Simulation summary

Compound, Symmetry, Case, Functional, Result
BeHg2Zn2Se5, "I-4m2, tetragonal", +1.2% uniaxial strain along [100], PET-OMAD-S+D3(BJ) (machine-learned potential), E(ε) − E(0) 0.628 meV atom⁻¹; axial stress under uniaxial loading (tensile positive) 0.749 GPa
Mg2Hg3Se3Te2, "R3m, rhombohedral", +1.5% biaxial strain in the (0001) plane, PET-OMAD-S+D3(BJ) (machine-learned potential), E(ε) − E(0) 3.096 meV atom⁻¹; mean in-plane normal stress in the tension-positive convention 1.122 GPa